DFT results

crystal; symmetry; system; functional; remark; average DOS within approximately ±0.4 eV of the Fermi level [states/eV per atom]
rhombohedral BaMo6Te8; R-3, rhombohedral; neutral vacant Mo site (VMo), 30-atom simulation cell; GGA-PBEsol; doubtful: the average over energy may be far from the value at the Fermi level itself, and can even change the other way; 0.396